Within DFT-LDA, the point defect Al<sub>Ge</sub> in a sheet of germanium selenide (GeSe) (3.7% Al substitution) (remark: doubtful) is found to have an ionization energy of 4.57 eV.
Ni<sub>7</sub>Fe<sub>5</sub>Mn<sub>2</sub> (P4/mmm, no. 123) was studied in optB88-vdW (remark: doubtful: it includes the strain energy of another functional's geometry), where its formation energy equals -0.02 eV/atom.
Within PET-OMat-S (machine-learned potential), the neutral point defect V<sub>Ba</sub> in UBa<sub>2</sub>Na<sub>2</sub>O<sub>2</sub>S<sub>4</sub> (P-1, no. 2) (supercell size: 44 atoms, reference: pure elements) is found to have a formation energy of 5.77 eV.
Within DFT (PBEsol), the (001) surface of KICl2 (C2/c) (13.0 Å film) is found to have a surface energy of 0.06 J/m2.
Within PET-OMAD-S (machine-learned potential), Al<sub>2</sub>PAs (P-6m2, no. 187) (remark: without LO-TO splitting) is found to have a highest zone-center phonon frequency of 382 cm-1.
Within DFT (PBEsol), a (101)-oriented surface of Ga<sub>2</sub>V<sub>6</sub>C (I4/mmm, no. 139) (17.6 Å slab) is found to have a work function of 4.40 eV.
The neutral point defect V<sub>S</sub> (site 1 of 2) in Mo<sub>3</sub>TiS<sub>2</sub>Te<sub>6</sub> (P3m1, no. 156) (36-atom host supercell) was studied in r2SCAN+rVV10 (remark: doubtful: a reported test of magnetic order or of stability may not show what is said of it), where its mean outward shift of the defect site's first shell of neighbours equals 0.505 Å and its largest shift of a host atom equals 1.699 Å.
PdNb<sub>2</sub> (I4/mcm, no. 140) was studied in AM05 (remark: doubtful: it includes the strain energy of another functional's geometry), where its formation energy equals -0.07 eV/atom.
A (11-20)-oriented surface of lithium antimonate (LiSbO<sub>3</sub>) (R-3c, no. 167) (5.2 Å slab) was studied in HSE06 hybrid DFT, where its ionization energy equals 8.29 eV.
Within MS1, SrAuP (Cmc21) (remark: doubtful: the gap is so narrow that the bands may be inverted) is found to have a hole mass (harmonic mean over directions) of 0.154 m_e.
Within MACE-MPA-0 (machine-learned potential), Ni3In2 (P63/mmc) is found to have a shear modulus (Hill average) of 47.79 GPa, a Young's modulus (Hill average) of 122.8 GPa, an elastic constant C11 of 174.3 GPa, an elastic constant C12 of 81.42 GPa, an elastic constant C13 of 38.90 GPa and an elastic constant C33 of 188.3 GPa.
As measured, SiO2 (phase not stated) has a mean surface energy of 0.287 J/m². Within r2SCAN meta-GGA, the (001) surface of SiO2 (P21/c) (12.3 Å film) is found to have a surface energy of 0.65 J/m2.
Sn<sub>2</sub>Pd<sub>3</sub>Sc<sub>2</sub> (R3m, no. 160) was studied in r2SCAN+SOC (remark: doubtful: it includes the strain energy of another functional's geometry), where its formation energy equals -0.90 eV/atom.
Within DFT (PBEsol), a (100)-oriented surface of Al<sub>3</sub>Ag (P4/nmm, no. 129) (5.7 Å slab) is found to have a work function of 4.18 eV.
A (100)-oriented surface of Nb<sub>3</sub>Ti<sub>3</sub>Zr (P2<sub>1</sub>/m, no. 11) (13.3 Å slab) was studied in r2SCAN meta-GGA, where its mean distance to the nearest neighbour equals 2.649 Å, its distance between the film's outermost nuclei equals 12.54 Å and its shortest distance between two atoms equals 2.451 Å.
Within SOGGA11, a neutral Ni vacancy (site 1 of 3) in PtNi5Al6 (Pmmm) (24-atom cell) is found to have a density of states within about 0.4 eV of the Fermi level of 0.428 states/eV per atom.
Within HSE06 hybrid DFT, the (100) surface of TlHBr2 (I4/mcm) (14.7 Å film) is found to have a computed smallest direct gap of 3.661 eV.
A (010)-oriented surface of AlCoMnB<sub>2</sub> (Amm2, no. 38) (8.7 Å slab) was studied in HSE06 hybrid DFT, where its computed band gap equals 0.00 eV.
Within r2SCAN meta-GGA, a (11-20)-oriented surface of Ga<sub>2</sub>Zn<sub>2</sub>Ca<sub>2</sub>Ba (R-3m, no. 166) (4.5 Å slab) is found to have a computed band gap of 0.00 eV.
A (001)-oriented surface of AlGa<sub>2</sub>InIrCa (Pmma, no. 51) (21.3 Å slab) was studied in r2SCAN meta-GGA, where its mean distance to the nearest neighbour equals 2.655 Å, its distance between the film's outermost nuclei equals 19.91 Å and its shortest distance between two atoms equals 2.402 Å.
A (010)-oriented surface of AuLiS<sub>2</sub> (C2/m, no. 12) (12.4 Å slab) was studied in BEEF-vdW, where its surface energy equals 0.79 J/m2.
Within r2SCAN+rVV10, a (001)-oriented surface of pyrite-type lead dioxide (10.8 Å slab) is found to have an ionization energy of 7.88 eV.
Within MACE-MPA-0 (machine-learned potential), a (010)-oriented surface of Zn<sub>3</sub>Mg<sub>2</sub>S<sub>4</sub>Se (Cm, no. 8) (3.9 Å slab) is found to have a surface energy of 0.35 J/m2.
Within r2SCAN meta-GGA, Y<sub>4</sub>LaSe<sub>5</sub> (R-3m, no. 166) is found to have a lattice constant a of 4.101 Å, a lattice constant c of 51.00 Å, a density of 5.965 g/cm³, a mean distance to the nearest neighbour of 2.890 Å and a shortest distance between two atoms of 2.857 Å.